Simulation summary

Compound	Symmetry	Case	Method	Result
YFeGa	P4/nmm, no. 129	-	LDA	electronic density of states near the Fermi level (within about 0.2 eV) 0.763 states/eV per atom
Ga2AlP3	Cm, no. 8	at 3 GPa	r2SCAN	volume 20 Å3/atom
BaCu2Se2	Pnma	-1.2% biaxial strain in the (001) plane	PBEsol	hole effective mass mh* harmonically averaged over directions 0.282 m_0; total energy per atom referenced to zero strain 2.361 meV/atom; average in-plane stress (σxx + σyy)/2 (tensile > 0) -1.496 GPa
Mg3Cd2HgSe6	P3m1, no. 156	at 8 GPa	HSE06	(V − V0)/V0 -11.64 %